## diffusion of the pair of substitutional Mg and a vacancy on Ni sites along the (110) twin boundary in MnP-type NiSi
r²SCAN results
remark: not checked against measurements; the defect's lowest form includes an antisite, and might come apart
segregation energy referenced to the identical defect in bulk NiSi (negative values favor segregation): -1.62 eV

## Fe_4 on clean β-Si3N4(0001), most stable cluster geometry obtained, surface reaction not included
r2SCAN+rVV10 results
remark: this method missed its lab check; an atom lies within the surface; includes a change of depth between the clusters; the surface is metastable, as it has a lower form
dissociation energy for loss of one atom as an isolated adatom: -0.24 eV

## surface reaction Ru(acac)3(ads) → Ru(acac)2(ads) + acac(ads) on Ru(10-15) at an initial B coverage of 10.6 nm⁻², 1.69 nm² cell, acac: acetylacetonate
rev-vdW-DF2 results
remark: this method missed its lab check on clean surfaces' barriers; the surface itself rearranges; the search may have missed a lower arrangement of the layer; DFT didn't follow the whole path
ETS relative to the gas-phase reactant: -2.48 eV

## perovskite SrHfO3:Sn (2 Sn_Hf per 8 f.u.), a single unstressed quasi-random cell
HSE06 on r2SCAN+rVV10 geometries results
remark: not checked against measurements
relative energy ΔE referenced to 0.75 perovskite SrHfO3 and 0.25 perovskite SrSnO3: -20.2 meV per formula unit

## individual W atom on the (0001) surface of Os
transition-state theory on RPBE with r2SCAN+rVV10's prefactor results
remark: the same calculation in r2SCAN+rVV10 missed its lab check on barriers
hop frequency per pathway in the easiest direction at 25 °C: 10 s⁻¹
hop frequency per pathway in the easiest direction at 100 °C: 2000 s⁻¹
hop frequency per pathway in the easiest direction at 250 °C: 820000 s⁻¹
hop frequency per pathway in the easiest direction at 400 °C: 2.3e+07 s⁻¹

## CHCCCHCHC adsorbed on Rh(211) precovered with 5.6 O per nm², 1.07 nm² cell
RPBE//rev-vdW-DF2 results
remark: the same calculation in rev-vdW-DF2 missed its lab check on clean surfaces; the layer rearranges into a higher form than its reference, and a lower one may exist; the search may have missed a lower arrangement of the layer
reaction energy of formation from gaseous CH4 and gaseous H2: 9.33 eV
change in adsorption energy relative to the clean surface (positive = weaker binding): 1.29 eV

## gas-phase protolysis Mo(CH2CHCH2)Cp(CO)2 + CH3CH(CH3)OH → Mo(CH3CH(CH3)O)Cp(CO)2 + CH3CHCH2
ωB97M-V//ωB97X-D3(BJ) results
remark: this method missed its lab check on transition metals' reaction enthalpies
enthalpy change of the reaction at 298 K: 45.2 kJ/mol
Gibbs free energy of reaction at 100 °C and 1 bar: 38.2 kJ/mol
Gibbs free energy of reaction at 200 °C and 1 bar: 37.2 kJ/mol
Gibbs free energy of reaction at 300 °C and 1 bar: 36.4 kJ/mol
Gibbs free energy of reaction at 400 °C and 1 bar: 35.7 kJ/mol

## HfZrO4 in P-1, Ba on Zr's site, an ordered alloy
r²SCAN results
no. of unpaired electrons for defect charge +4: 0.0
no. of unpaired electrons for defect charge 0: 0.0
no. of unpaired electrons for defect charge -1: 1
no. of unpaired electrons for defect charge -2: 0.0

## (110)-oriented silicon in which every top surface atom carries one H atom, etch step (*Si)SiH3 + *Si-H → *Si-*Si + SiH4(g) (SiH4 leaving, with a neighbour's H; once the site has reacted with 2 H2), periodic slab with a lateral area of 1.25 nm²
rev-vdW-DF2//r2SCAN+rVV10 results
remark: r2SCAN+rVV10 missed its lab check on barriers; a higher saddle may lie on the way; may include the relief of strain in an etched pit; the saddle covers only part of the step
transition-state energy relative to the adsorbed products: 1.51 eV

## initially bare anatase TiO2(001), after adsorbing 10.9 HBr per nm², 1.28 nm² cell
r2SCAN+rVV10 results
remark: a lower structure may exist; a rebuilt layer, which a real surface needn't reach; from a provisional projection; the starting surface has a lower form
ICOHP before modification, averaged over the intact back bonds between O and lifted surface Ti bound to 3 added Br: -4.18 eV
average ICOHP(Ti–O) after modification over the back bonds that remain intact for a lifted surface Ti bound to 3 added Br: -7.16 eV

## O vacancy decorated with 2 H atoms near the amorphous ZrO2/amorphous SiO2 interface, d_int = 0.3 Å (in a-ZrO2, from interface #1)
TASK results
remark: one site in one model; a metastable level in HSE06; the same calculation in HSE06 missed its lab check
Fermi level above the amorphous ZrO2 VBM at which charge states +1 and 0 have equal formation energy: 1.46 eV

## surface reaction SiH3N(CH3)2(a) → N(CH3)2(a) + SiH3(a) on Si-terminated Mo3Si(110) with I preadsorbed at 5.9 atoms nm⁻², simulation cell of 1.35 nm² in the surface plane
r2SCAN+rVV10//rev-vdW-DF2 results
remark: the same calculation in rev-vdW-DF2 missed its lab check on clean surfaces' barriers; the layer rearranges into a higher form than its reference, and a lower one may exist
intrinsic activation energy of the surface step, from the adsorbed reactant: 2.40 eV
ETS relative to the gas-phase reactant: 1.99 eV